Simulation summary

Fe₅Co₄Ni (space group P4/m) by r²SCAN → volume per atom 11 Å³/atom
1T-VS₂ (space group P3̄m1), Cd_V center, 1-in-9 replacement by r2SCAN+D3(BJ) → cell parameter a 3.314 Å, lattice constant c 5.622 Å, average bond length at the dopant site (6 nearest neighbors) 2.550 Å, ΔV_atom/V_atom 2.774 %
MgZnSn₂As₄ (space group I4̄) by HSE06 → calculated largest gap near E_F 0.917 eV, calculated gap between the highest occupied and lowest unoccupied levels 0.917 eV
rock-salt CdS (space group Fm-3m), Ru substituting for Cd, 1 in 27 by DD-RSH-CAM (remark: doubtful) → total magnetic moment per cell 0.000 μB, maximum local spin moment 0.000 μB
Ta2Co3Au2 (space group R-3m), (0001) surface, 13.3 Å film by LDA → net magnetization 0.1 μB/atom
ZrPd5Zn4 (space group P4/mmm), (101) surface, 11.8 Å film by r²SCAN → vacuum work function 4.2 eV
MnIr₃ (space group P6̄m2) by PBEsol → calculated energy band gap 0.0 eV
Sc₁₂TiIn₃ (space group P4/mmm), Oᵢ⁰ center, 32-atom supercell by r²SCAN → near-Fermi-level density of states (DOS, window half-width ≈ 0.4 eV) 1.273 states/eV per atom